First-principles data

* CsF₆TiTl (P3m1): DFT-LDA direction-averaged hole mass mh (harmonic mean) 2.250 mₑ, Hill-averaged shear modulus GH 13.49 GPa, aggregate Young's modulus Y (VRH) 36.31 GPa, frequency of the highest optical mode at Γ in the computed cell 605.1 cm⁻¹
* Bi₂Cl₂SSe (Pmc2₁): PBE+D3(BJ) direction-averaged hole mass mh (harmonic mean) 0.839 mₑ
* La₂O₆ScY (Pm): DFT (PBE) (remark: doubtful) direction-averaged hole mass mh (harmonic mean) 2.668 mₑ
* MgSe₄Sr₃ (Pm3̄m): rev-vdW-DF2 direction-averaged hole mass mh (harmonic mean) 0.268 mₑ
* Ge2SSe (P21/m): DFT-LDA direction-averaged hole mass mh (harmonic mean) 0.473 mₑ
* In₃N₈Sc₃Y₂ (Pm): DFT (PBEsol) (remark: doubtful) direction-averaged hole mass mh (harmonic mean) 0.526 mₑ
* AsGaIn₄P₄ (Cm): DFT (PBEsol) direction-averaged hole mass mh (harmonic mean) 0.094 mₑ
* BaO₆SrTiZr (Pmmm): DFT (PBEsol) direction-averaged hole mass mh (harmonic mean) 1.230 mₑ, frequency of the highest optical mode at Γ in the computed cell 778.1 cm⁻¹